DFT results

Within DFT-PBEsol, the FeCo6Ga5(010) surface [Cmmm, #65] (t_film = 18.1 Å) (remark: doubtful) is found to have a near-Fermi-level density of states (DOS, window half-width ≈ 0.2 eV) of 0.529 states/eV per atom and a degree of spin polarisation around E_F of 5.82 %. Within r2SCAN+D3(BJ), the MoCu5(110) surface [P4/mmm, #123] (t_film = 9.0 Å) (remark: doubtful) is found to have a near-Fermi-level density of states (DOS, window half-width ≈ 0.2 eV) of 0.466 states/eV per atom. Within r2SCAN+D3(BJ), Sb_Se (site 1 of 2) in ordered Mg0.125Cd0.875Se0.375Te0.625 [Cm, #8] (1 out of 6) is found to have a substitution energy E_sub of 2.37 eV. Within DFT (LDA), Cd substituting for Bi in Zr6BiSb [Pm-3] (1 in 4) (remark: doubtful: it includes the strain energy of another functional's geometry) is found to have a substitution energy E_sub of 0.69 eV. the TlAlPo2(100) surface [I4/mcm, #140] (t_film = 8.6 Å) was studied in DFT (LDA), where its VBM depth below vacuum equals 5.23 eV. Within DFT (r2SCAN), I_Te (next to 2 Cd, 1 Hg and 1 Zn) in ordered Cd0.5Hg0.25Zn0.25Te [Pmm2, #25] (1 out of 16) is found to have a calculated widest gap in the density of states around E_F of 0.713 eV and a calculated electronic gap between occupied and empty levels of 0.000 eV. A neutral As vacancy (site 3 of 3) in GaAl4P2As3 [R3m] (70-atom cell) was studied in r2SCAN+D4 (remark: doubtful), where its M_tot per cell equals 0.500 μB and its largest single-site spin moment (m_max) equals 0.049 μB. Within hybrid DFT (HSE06), V_Mo⁰ (next to 1 Al, 10 Mo and 3 Ti) in TiMo6Al [C2/m, #12] (24-atom simulation cell, with respect to the elemental phases) (remark: doubtful: it includes the strain energy of another functional's geometry) is found to have a defect formation energy of 3.98 eV. Within LAK, rocksalt titanium monocarbide is found to have a near-Fermi-level density of states (DOS, window half-width ≈ 0.4 eV) of 0.126 states/eV per atom. the Fe4Pt2Pd3(100) surface [C2/m, #12] (t_film = 4.0 Å) was studied in DFT-PBEsol, where its magnetic moment equals 1.61 Bohr magnetons per atom. Within rVV10, CoSeCl [C2/m, #12] (remark: doubtful: it relaxed to a cell whose proportions differ from the given one's by over 8%) is found to have a B_0 of 42 GPa. Within DFT-PBEsol, the Zr2CuGe4(001) surface [Cmcm, #63] (t_film = 9.4 Å) is found to have an average nearest-neighbour interatomic distance of 2.578 Å, a film thickness (nucleus to nucleus) of 7.782 Å and a smallest interatomic separation of 2.333 Å. O_Cl (3-fold site) in alpha-Y2NCl3 (1 out of 12) was studied in PBEsol+SOC, where its M_tot per cell equals 0.999 μB, its largest single-site spin moment (m_max) equals 0.493 μB and its largest single-atom μ_orb (magnitude) equals 0.001 μB. Within PBEsol0, h-BN [P63/mmc] is found to have a calculated widest gap in the density of states around E_F of 6.166 eV and a calculated electronic gap between occupied and empty levels of 6.166 eV. Measurements on it find a band gap of 6.4 eV (hexagonal, approximate). ordered Hf3Te0.25S0.75 [P1, #1] was studied in DFT (r2SCAN), where its volume equals 19.6 Å³ per atom. Within optPBE-vdW, the Ga2SiSe(110) surface [I-42d, #122] (t_film = 8.0 Å) is found to have a calculated E_gap of 0.95 eV. Sn_S⁰ (next to 3 Sn) in a sheet of HfSn2S3Se3 (calculated in a cell of 27 atoms) was studied in DFT-PBEsol (remark: doubtful), where its VBM depth below vacuum equals 5.47 eV. Within DFT-PBEsol, Pd4AuSnAs2 [Immm, #71] is found to have a calculated E_gap of 0.00 eV. the La4Zn2O(001) surface [I4/mmm, #139] (t_film = 21.8 Å) was studied in DFT (r2SCAN), where its near-Fermi-level density of states (DOS, window half-width ≈ 0.2 eV) equals 0.712 states/eV per atom. Within DFT-PBEsol, the NiAl5(10-10) surface [P-3m1, #164] (t_film = 4.9 Å) is found to have a calculated E_gap of 0.00 eV. Fe3Co3Ni [I4mm] was studied in r2SCAN+rVV10, where its near-Fermi-level density of states (DOS, window half-width ≈ 0.2 eV) equals 0.666 states/eV per atom, its degree of spin polarisation around E_F equals -58.78 % and its largest single-site spin moment (m_max) equals 2.913 μB. Within MACE-MPA-0 (machine-learned potential), Mn2Fe3Co2 [C2/m, #12] is found to have a volume of 11.4 Å³ per atom. Within PBEsol+DMFT, the Ti6CN2(001) surface [P4_2/mnm, #136] (t_film = 4.6 Å) is found to have a calculated E_gap of 0.00 eV. Hg_Tl in CsTlTe [P3m1, #156] (1 out of 9) was studied in DFT (r2SCAN), where its substitution energy E_sub equals 0.65 eV.